{"formula": "an O vacancy with added H near the interface of SiO2 on the polar faces of GaN", "case": "2.5 Å into the amorphous SiO2 from interface 1, the Ga face, (0001), of GaN against SiO2", "xc": "r2SCAN", "remark": "one site in one model; the passivant doesn't stay bonded at the defect; the defect moves or rebonds away from this site; the same calculation in HSE06 missed its lab check", "defect transition level (+3/+1) above E_V of GaN [eV]": 0.91}
{"formula": "C on N's site with added H near the interface of Al2O3 on GaN(0001)", "case": "4.1 Å deep in GaN, interface 1, Ga-face (0001) GaN/Al2O3", "xc": "HSE06", "remark": "one site in one model; one charge is only metastable; this method missed its lab check", "defect transition level (+1/0) above E_V of GaN [eV]": -0.08}
{"formula": "an N dangling bond (backed by two Si) with O in place of the N near the interface of Si3N4 on the polar faces of GaN", "case": "2.5 Å into the amorphous Si3N4 from interface 2, the N face, (000-1), of GaN against Si3N4", "xc": "r2SCAN", "remark": "one site in one model; one charge is only metastable; the glass itself may hold the carrier; its depth differs with its charge; the same calculation in HSE06 missed its lab check", "defect transition level (0/-1) above E_V of GaN [eV]": 3.23, "defect transition level (0/-2) above E_V of GaN [eV]": 3.15}
{"formula": "interstitial O in the near-interface region of the Al2SiO5/GaN(0001) system", "case": "0.0 Å into the amorphous Al2SiO5 from interface 2, the N face, (000-1), of GaN against Al2SiO5, bonded to 1 Al + 3 Ga at charge +2, bonded to 1 Ga + 2 Si at charge -2", "xc": "HSE06", "remark": "one site in one model; a metastable level; its depth differs with its charge; this method missed its lab check", "defect transition level (+1/0) above E_V of GaN [eV]": 0.22, "depth of the (+1/0) level below the GaN conduction band minimum [eV]": 2.99, "+1/0 trap level above the valence band edge of amorphous Al2SiO5 [eV]": 1.17, "E_C − E_t (+1/0, a-Al2SiO5) [eV]": 4.54}